DFT results

Formula, Space group, System, Functional, Remark, Result
orthorhombic AgLi2Sb, "Cmcm, #63", "(001) in-plane biaxial strain of +2.4%, no out-of-plane cell relaxation", DFT-LDA, -, energy difference ΔE with respect to the unstrained lattice 5.491 meV/atom; direction-averaged in-plane stress σ_ip (positive for tension) 1.825 GPa
monoclinic HfPtS4, "P2/m, #10", biaxially strained by +2.4% in the (100) plane, PET-OMat-S+D3(BJ) (machine-learned potential), -, energy difference ΔE with respect to the unstrained lattice 9.832 meV/atom; direction-averaged in-plane stress σ_ip (positive for tension) 3.164 GPa
rhombohedral AlGa2InSb4, "R3m, #160", +1.5% [0001] uniaxial strain, DFT (PBEsol), -, energy difference ΔE with respect to the unstrained lattice 1.754 meV/atom; σ_uniaxial (tensile > 0) 1.276 GPa
wurtzite AlP, -, +3% [11-20] uniaxial strain, GFN1-xTB (tight binding), -, energy difference ΔE with respect to the unstrained lattice 5.645 meV/atom; σ_uniaxial (tensile > 0) 2.715 GPa
willemite-II N4Si3, -, biaxially strained by -0.5% in the (001) plane, MACE-MPA-0 (machine-learned potential), -, energy difference ΔE with respect to the unstrained lattice 0.572 meV/atom; direction-averaged in-plane stress σ_ip (positive for tension) -1.870 GPa
orthorhombic FeO4Ti, "C222, #21", "uniaxial [110] strain of +1.5%, laterally clamped", PET-OMat-S (machine-learned potential), -, energy difference ΔE with respect to the unstrained lattice 1.938 meV/atom; σ_uniaxial (tensile > 0) 3.446 GPa
tetragonal InScSe3, "I-4m2, #119", biaxially strained by +3% in the (001) plane, DFT (PBEsol), -, energy difference ΔE with respect to the unstrained lattice 13.92 meV/atom; direction-averaged in-plane stress σ_ip (positive for tension) 2.855 GPa
tetragonal In4NP2Sb, "P-4m2, #115", strained +4.5% in shear between [001] and [100], PET-OMat-S (machine-learned potential), -, energy difference ΔE with respect to the unstrained lattice 4.861 meV/atom; shear component of the stress tensor 1.391 GPa
monoclinic Al2Ga3In3N8, "Cm, #8", biaxially strained by +3% in the (100) plane, PET-MAD-S 1.6 (machine-learned potential), -, energy difference ΔE with respect to the unstrained lattice 23.99 meV/atom; direction-averaged in-plane stress σ_ip (positive for tension) 9.550 GPa
BN, -, "sheet, +1.5% biaxial strain in its plane", DFT (PBE), -, energy difference ΔE with respect to the unstrained lattice 12.19 meV/atom; mean in-plane stress (σ_xx + σ_yy)/2 (negative in compression) 4.961 N/m
monoclinic O5SbTa, "Pm, #6", "(100) in-plane biaxial strain of +1.6%, no out-of-plane cell relaxation", SevenNet-0 (machine-learned potential), doubtful, energy difference ΔE with respect to the unstrained lattice 10.31 meV/atom; direction-averaged in-plane stress σ_ip (positive for tension) 7.041 GPa
27R-CSi, "R3m, #160", -0.75% [1-100] uniaxial strain, PET-OMAD-S (machine-learned potential), -, energy difference ΔE with respect to the unstrained lattice 0.840 meV/atom; σ_uniaxial (tensile > 0) -3.400 GPa
monoclinic CN2NbTa2, "Pm, #6", +1.5% [010] uniaxial strain, MACE-MPA-0 (machine-learned potential), -, energy difference ΔE with respect to the unstrained lattice 3.392 meV/atom; σ_uniaxial (tensile > 0) 6.280 GPa
rhombohedral ordered Si0.5Ge0.5, "R-3m, #166", biaxially strained by +2% in the (0001) plane, Tersoff (force field), -, energy difference ΔE with respect to the unstrained lattice 10.27 meV/atom; direction-averaged in-plane stress σ_ip (positive for tension) 3.757 GPa
orthorhombic O3SnSr, "Imma, #74", biaxially strained by -4.5% in the (001) plane, rigid-ion Morse (force field), -, energy difference ΔE with respect to the unstrained lattice 53.80 meV/atom; direction-averaged in-plane stress σ_ip (positive for tension) -15.30 GPa
Cl6IrRu, -, "two-dimensional (2D) nanosheet, uniaxial ε = +1% along the shortest lattice translation", SevenNet-0 (machine-learned potential), -, energy difference ΔE with respect to the unstrained lattice 0.260 meV/atom; uniaxial stress (tension positive) 0.202 N/m
SnGeSSe3, P3m1, +2% uniaxial strain along [1-100], r²SCAN+D3(BJ), -, energy difference ΔE with respect to the unstrained lattice 3.191 meV/atom; σ_uniaxial (tensile > 0) 2.163 GPa
In3GaP2As2, Cm, +1% uniaxial strain along [010], MACE-MPA-0 (machine-learned potential), -, energy difference ΔE with respect to the unstrained lattice 0.575 meV/atom; σ_uniaxial (tensile > 0) 0.689 GPa
Sb2SeTe2, -, "two-dimensional (2D) nanosheet, biaxial strain ε_∥ = +2%", DFT (PBE), -, energy difference ΔE with respect to the unstrained lattice 5.668 meV/atom; mean in-plane stress (σ_xx + σ_yy)/2 (negative in compression) 1.441 N/m
Ba4Ti3O10, Cmce, -0.75% uniaxial strain along [010], SevenNet-l3i5 (machine-learned potential), -, energy difference ΔE with respect to the unstrained lattice 0.427 meV/atom; σ_uniaxial (tensile > 0) -1.261 GPa
tetragonal BiOI, P4/nmm, "+1.6% biaxial strain in the (001) plane, other dimensions held", r²SCAN+D3(BJ), -, energy difference ΔE with respect to the unstrained lattice 5.390 meV/atom; direction-averaged in-plane stress σ_ip (positive for tension) 2.269 GPa
rhombohedral Al8BC5, "R-3m, #166", -0.8% [0001] uniaxial strain, PET-OMat-S (machine-learned potential), -, energy difference ΔE with respect to the unstrained lattice 0.735 meV/atom; σ_uniaxial (tensile > 0) -2.449 GPa
rhombohedral ordered AlP0.5As0.5, "R3m, #160", biaxially strained by -1% in the (0001) plane, GFN1-xTB (tight binding), -, energy difference ΔE with respect to the unstrained lattice 2.033 meV/atom; direction-averaged in-plane stress σ_ip (positive for tension) -1.544 GPa
hexagonal ordered W0.5Mo0.5S2, "P-6m2, #187", +1.5% [0001] uniaxial strain, PET-OMAD-S+D3(BJ) (machine-learned potential), -, energy difference ΔE with respect to the unstrained lattice 1.033 meV/atom; σ_uniaxial (tensile > 0) 1.307 GPa